Computed values

Compound & Symmetry & System & Theory & Remark & Result \\
\hline
pristine m-HfO2(-111) surface & - & band of the antisymmetric deformation of CH3 bonded to N (8 modes per cell) at the reacting site after the step SiMe2(NMe2)2 → SiMe2(NMe2)* + NMe2*, cell area 1.3 nm² & DFT (PBEsol) & not checked against measurements; the product may have lower forms; rough, from few k-points & IR band intensity per simulation cell (sum over both field directions parallel to the surface) 83 km/mol \\
surface reaction Ni(tmeda)Cl2(a) + Al(CH3)3(a) → Ni(tmeda)Cl(a) + Al(CH3)3Cl(a) on a slab of Al-terminated Ni2Al3(10-11) & - & tmeda: tetramethylethylenediamine & harmonic transition-state theory on rev-vdW-DF2 & this method missed its lab check on barriers; only an estimate, as no saddle converged & log10 of the site-normalized forward rate constant in s⁻¹ at unit coverages, 200 °C 4.8; log10 of the site-normalized forward rate constant in s⁻¹ at unit coverages, 300 °C 6.4; log10 of the site-normalized forward rate constant in s⁻¹ at unit coverages, 400 °C 7.5; common logarithm of the rate constant of the back reaction in s⁻¹ per site, at 300 °C and unit coverages 3.7 \\
amorphous oxide of In and Ga in the atomic ratio 1:2 & - & O atom (bonded to 2 In and 2 Ga; to 2 In and 1 Ga without the defect; 3.27 Å from the defect) at interstitial H (charge -1; as H on metal; nearest metals Ga at 1.7 Å, In at 1.9 Å, Ga at 3.0 Å, Ga at 3.3 Å and In at 3.3 Å) & DFT (r2SCAN) & such values missed their lab check; a learned potential made the glass; usually not the lowest form at this charge & ¹⁷O quadrupole coupling constant (C_Q) 3.05 MHz; electric-field-gradient (EFG) asymmetry η 0.64 \\
boundary diffusion of H in hcp Ru along the (10-12)[1-210] symmetric tilt boundary & - & - & RPBE & the same calculation in r2SCAN missed its lab check & energy of H in the substitutional position above its ground-state configuration there 1.18 eV; ΔE(H_i) relative to the most stable H state there 0.00 eV \\
hydroxylated α-quartz SiO2(0001) (9.7 geminal silanols/nm²) & - & ordered monolayer of the silanetriol C7H10O3Si (O-H* + R-Si(OH)3 → O-Si(OH)2R* + H2O, R = benzyl), coverage 3.25 molecules nm⁻², 2 per surface cell & rev-vdW-DF2 & not checked against measurements; the silanes aren't cross-linked & energy change per molecule on reaction of the gas with the uncoated surface (negative if energy is released) -0.71 eV; energy change per unit area on reaction of the gas with the uncoated surface (negative if energy is released) -2.3 eV/nm² \\
hexagonal TiB2 (titanium diboride) & P6/mmm, No. 191 & La dissolved, chemical-potential range limited by precipitation of the pure elements or by vacancies forming spontaneously, without other compounds as competing phases & RPBE on r²SCAN geometries & the same calculation in r2SCAN missed its lab check; may not be converged with the cell's size; this route is in doubt & equilibrium activation energy for diffusion by the Ti vacancy mechanism, relative to its most stable site (Ti-rich limit) 10.13 eV; equilibrium activation energy Q for diffusion via Ti vacancies in the B-rich limit, measured from its lowest-energy site 7.02 eV \\
θ-Al2O3 & C2/m & S migration by the interstitial mechanism, path: the lowest for long-range travel along one line, charge 0 & hybrid DFT (HSE06) & not checked against measurements & migration barrier 0.05 eV; volume of migration, defined as +∂Em/∂p 2.4 Å^3; biaxial strain sensitivity of the activation energy for migration, (001) plane, tension positive 45 meV/%; slope of the hopping barrier versus tensile strain for uniaxial loading along [100] 19 meV/% \\
reaction Ir(CH2CHCHCH2)(Cp)* + H* → Ir(CH2CHCHCH2)* + CpH* on Ir(211) precovered with 5.5 H per nm² & - & surface cell area 1.82 nm² & rev-vdW-DF2 & this method missed its lab check on clean surfaces' barriers; the barrier may be far too high, as the path may not begin at the reactant's lowest pose; the barrier may be too low, as DFT didn't follow the whole path; a lower path may have been missed; DFT didn't follow the whole path; the saddle is mainly another motion than the bond's breaking & Ea relative to separately adsorbed reactants 2.26 eV \\
bond-breaking step CH3CH2I* → CH2CH2I* + H* on fluorine-precovered molybdenum (110), 10.7 F nm⁻² & - & surface cell area 1.12 nm² & harmonic transition-state theory on rev-vdW-DF2 & this method missed its lab check on clean surfaces' barriers; the layer has a lower arrangement that the search missed; the barrier may be too high, as the path starts above the reactants' lowest state; the layer rearranges into a higher form than its reference, and a lower one may exist; any barrier to entering the layer is left out & base-10 logarithm of the reaction probability per incident gas molecule at 300 °C, if not blocked by the layer -3.3 \\
the gas-phase protolysis WBr5 + CH3CH2OH → W(CH3CH2O)Br4 + HBr & - & - & transition-state theory with Eckart tunneling on ωB97M-V//ωB97X-D3(BJ) & this method missed its lab check on rates; strong spin-orbit coupling is left out & log10 of the reaction efficiency k/k_coll at 100 °C in the high-pressure limit -4.5; log10 of the reaction efficiency k/k_coll at 200 °C in the high-pressure limit -4.9; log10 of the reaction efficiency k/k_coll at 300 °C in the high-pressure limit -5.0; log10 of the reaction efficiency k/k_coll at 400 °C in the high-pressure limit -5.1 \\
amorphous In-Ga-Zn-O (In:Ga:Zn = 5:1:6) & - & O atom (bonded to 3 In and 1 Zn; 3.76 Å from the defect) at an O vacancy holding one H (charge -1; as H on metal; the missing O was bonded to 1 In and 2 Zn; nearest metals Zn at 1.9 Å, Zn at 2.0 Å, In at 2.4 Å, In at 2.7 Å and Zn at 2.8 Å) & DFT (r2SCAN) & such values missed their lab check; a learned potential made the glass; metals trap two of the electrons, and in HSE06 such forms are almost never as stable as charge +1 & ¹⁷O quadrupole coupling constant (C_Q) 1.22 MHz; electric-field-gradient (EFG) asymmetry η 0.57 \\
2H-aluminium nitride & - & Mn_Al, charge -1, spin 5/2, about C3v symmetry, nucleus: Mn with 4 N at 2.06 to 2.08 Å, part of the defect and with the most spin & r²SCAN on HSE06 geometries & - & spin-up minus spin-down electron count in the atom's Voronoi cell 4.440 electrons \\
amorphous oxide of In and Zn in the atomic ratio 1:5 & - & O atom (bonded to 2 In and 3 Zn; 3.03 Å from the defect) at interstitial H (charge -1; as H on metal; nearest metals In at 1.8 Å, Zn at 2.7 Å, In at 2.8 Å, Zn at 2.9 Å and Zn at 2.9 Å) & DFT (r2SCAN) & such values missed their lab check; a learned potential made the glass; usually not the lowest form at this charge; includes a lasting rearrangement of the glass & ¹⁷O quadrupole coupling constant (C_Q) -1.28 MHz; electric-field-gradient (EFG) asymmetry η 0.51 \\
polar o-phase Hf0.5Zr0.5O2 (Pca2_1) doped with Sr on 3.12% of cation sites, with 1.56% of the O sites vacant for charge compensation and a further 1.56% vacant uncompensated & - & zero external stress, random alloy modelled by one Zr16Hf15SrO62 SQS & DFT (LDA) & not checked against measurements & ⟨ε^S⟩, static relative permittivity 23.9; average high-frequency dielectric constant ε∞ 5.51; κ along the long axis a (static, fixed strain) 21.3; ε22^S (static) 25.6; static dielectric constant along the polar c axis at fixed strain 24.8 \\
interfacial Mn in the Rh(111)/N-TaN(0001) coincidence interface (N-terminated TaN, WC structure type) & - & one solute per 1.00 nm² of interface, lattice-matched at 16:13 surface cells with a 13.9° twist, mismatch strain of 1.5% and 1.5% taken up by TaN & DFT (r2SCAN) & not checked against measurements; an idealized interface, with no sites tried inside the TaN; the host has moments that may be an artifact; the fracture surfaces are metastable & ΔE_seg^s, bulk Rh substitutional site → TaN fracture surface (negative if segregation is favored) -0.64 eV \\
zircon-type ZrSiO4 & - & Mo_i & DD-RSH-CAM & a lower state may be missing; less sure for a partly filled d or f shell; this method missed its lab check & (3+/2+) triple donor level above the valence band 4.05 eV; (3+/2+) triple donor level below the conduction band 3.95 eV; (2+/+) double donor level above the valence band 5.22 eV; (2+/+) double donor level below the conduction band 2.78 eV; (+/0) donor level above the valence band 6.10 eV; (+/0) donor level below the conduction band 1.89 eV \\
N2 adsorbed on Si(111)-(1×1)-Cl with monolayer Cl termination of the top Si atoms & - & molecularly adsorbed at 0.87 per nm² & ωB97M-V//r²SCAN+rVV10 & not checked against measurements & adsorption energy E_ads (negative = exothermic) -0.09 eV \\
clean wz-ZnO(10-10) surface & - & Cl atom (bonded to 2 Zn of the surface) of reacted HCl (split into Cl (on Zn) and H (on O)), adsorbed at an areal density of 0.75/nm² & r²SCAN ΔSCF on r²SCAN+rVV10 geometries & its lab check passed, but had no case like this; other products may be lower & EB(Cl 2p3/2) (adsorbate-free surface E_vac = 0, calibrated to one experimental line) 203.76 eV \\
amorphous oxide of Ga and Zn in the atomic ratio 1:2 & - & Ga atom (bonded to 4 O; 3.52 Å from the defect) at an O vacancy (charge +2; the missing O was bonded to 1 Ga and 3 Zn; nearest metals Zn at 2.3 Å, Zn at 2.4 Å, Zn at 2.7 Å, Ga at 3.0 Å and Ga at 3.5 Å) & LAK on r²SCAN geometries & such values missed their lab check; a learned potential made the glass & ⁷¹Ga C_Q 18.2 MHz \\
zincblende aluminium arsenide & F-43m, No. 216 & P_i, N_defect = 1e20 cm^-3, charge state -1, free-carrier scattering omitted & HSE06 (partly with r²SCAN force constants) + T-matrix and Boltzmann transport & the same calculation in r2SCAN missed its lab check on dopants that give free carriers; the defect's scattering is probably a little low; from a small supercell, whose images affect the defect strongly & lattice thermal conductivity at room temperature with a boundary scattering length of 20 nm 6.33 W m-1 K-1; lattice thermal conductivity at room temperature with a boundary scattering length of 100 nm 12.0 W m-1 K-1; lattice thermal conductivity at room temperature with a boundary scattering length of 1000 nm 19.4 W m-1 K-1 \\
addition reaction VOCl3 + HI → V(OH)Cl3I in the gas phase & - & - & transition-state theory with Eckart tunneling on PBE0-D3(BJ)//ωB97X-D3(BJ) & not checked against measurements; may be far slower at low pressure & log10 k at 100 °C (high-pressure limit, k in cm³ molecule⁻¹ s⁻¹) -25.2; log10 k at 200 °C (high-pressure limit, k in cm³ molecule⁻¹ s⁻¹) -22.7; log10 k at 300 °C (high-pressure limit, k in cm³ molecule⁻¹ s⁻¹) -21.1; log10 k at 400 °C (high-pressure limit, k in cm³ molecule⁻¹ s⁻¹) -19.9 \\
NiSi(010) surface step CH3N(CH3)CHC(CH2)O(ad) → CH3N(CH2)CHC(CH2)O(ad) + H(ad) (Ni/Si-terminated, cell edges b < a < c) & - & - & harmonic transition-state theory on r²SCAN+rVV10//rev-vdW-DF2 & the same calculation in rev-vdW-DF2 missed its lab check on barriers & log10(k1/s⁻¹), forward step, T = 200 °C 0.8; log10(k1/s⁻¹), forward step, T = 300 °C 3.1; log10(k1/s⁻¹), forward step, T = 400 °C 4.7; common logarithm of the rate constant of the back reaction in s⁻¹ per site, at 300 °C and unit coverages -2.1 \\
clean GaN(11-20) surface & - & neutral As atom on N's site, 1.14 nm² surface cell & ωB97M-V//r²SCAN+rVV10 & r2SCAN+rVV10 missed its lab check & segregation energy E(top atomic layer) − E(atomic layer 5) -3.53 eV; ΔE(5→2) for segregation between atomic layers (negative if favourable) -0.53 eV; energy of segregation to atomic layer 3 from atomic layer 5 (negative values favor segregation) -0.31 eV; segregation energy from the fifth atomic layer to the fourth atomic layer (negative if favourable) -0.07 eV \\
GaF3(01-12) (6-fold coordinated site) & - & reaction Ga(OCH3)3* → Ga vacancy + Ga(OCH3)3(g) at a top Ga atom (originally bonded to 6 F), 2.01 nm² surface cell & ωB97M-V//r²SCAN+rVV10 & not checked against measurements; a state may be metastable & desorption energy of the etching product 5.23 eV \\
wurtzite gallium mononitride & - & Be_Ga–Fe_Ga pair, charge 0, spin 3, about C1 symmetry, nucleus: Ga with 4 N at 1.93 to 1.95 Å, 3.16 Å from the atom with the most spin & DD-PBE0 on HSE06 geometries & a state with opposed spins is lower; not HSE06's ground state; the isotropic part lacks core polarization & gallium-69 contact hyperfine constant -10.0 MHz; b(⁶⁹Ga) (axial hf term, A∥ = a + 2b) 0.78 MHz \\
gaseous Ir(NH2)2F4 & - & - & PW6B95-D3(BJ)//ωB97X-D3(BJ) & the doublet is spin-contaminated, so the true gap may be twice this; strong spin-orbit coupling is left out & ΔE(doublet − quartet) 26.3 kJ mol⁻¹ \\
the reaction Rh(CH2CHCH2)* + O* → Rh* + CH2CH(CH2)O* on Rh(100) & - & - & harmonic transition-state theory on rev-vdW-DF2 & this method missed its lab check on barriers; the saddle is only one stage's, and another may be higher; DFT didn't follow the whole path & log10 of the site-normalized forward rate constant in s⁻¹ at unit coverages, 200 °C -6.5; log10 of the site-normalized forward rate constant in s⁻¹ at unit coverages, 300 °C -3.4; log10 of the site-normalized forward rate constant in s⁻¹ at unit coverages, 400 °C -1.3; common logarithm of the rate constant of the back reaction in s⁻¹ per site, at 300 °C and unit coverages 3.1 \\
a shorted capacitor of polar (Pca21) HfO2 (001) between Mo(110) electrodes & - & 8 cation planes thick, bcc Mo strained to fit the film, abrupt single-domain model, polarization counted from cubic fluorite, with 1/2 N added for each outermost cation at its top interface, polarized toward the top interface & PBEsol on r²SCAN+rVV10 geometries & not checked against measurements; includes any change in the interface's reconstruction & uncorrected N incorporation energy at the stoichiometric interface, referenced to N2 at 0 K -2.11 eV per N added \\
a free-standing (010) film of 2 cation layers cut from polar orthorhombic (Pca21) Hf0.5Zr0.5O2 & - & polar axis c, Hf and Zr in alternate planes, with 2 H2O taken up on each face per 27 Å² cell & r²SCAN+rVV10 & not checked against measurements & relative energy (references: bulk monoclinic P21/c and free H2O, 0 K) -65.8 meV per cation \\
bare β-Si3N4(10-10) & - & Cl atom (bonded to Si, and to Si of the surface) of intact adsorbed SiMe3Cl, coverage 0.76 per nm² & r²SCAN ΔSCF on r²SCAN+rVV10 geometries & not checked against measurements; at best metastable, as a reacted form is lower & core-level shift (CLS) of Cl 2p3/2 with respect to Cl bound to Si in the free chlorotrimethylsilane molecule 1.63 eV; initial-state part of the Cl 2p3/2 shift (relative to Cl bonded to Si in gaseous SiMe3Cl) 3.12 eV; final-state (screening) part of the Cl 2p3/2 shift (relative to Cl bonded to Si in gaseous SiMe3Cl) -1.49 eV \\
Bi_Ru in a-Ru72B28 & - & avg. over sites & PBEsol on r²SCAN geometries & not checked against measurements; a learned potential made the glass; some hops differ from the host atom's; sites were chosen for an easy hop of the host's atom & Eb(solute–V_Ru), neighbouring pair, positive for attraction 0.96 eV \\
MgZn3Se4 & P-43m & interstitial N, an ordered alloy & r²SCAN with HSE06 band edges & a lower state may be missing & max. stable charge state q 1 e; lowest stable charge state -1 e \\